Simulation summary

With hybrid DFT (HSE06), we obtain for F in an interstitial position in zinc-blende ZnSe a shortest F–Zn separation, defect charge +1 of 1.99 Å.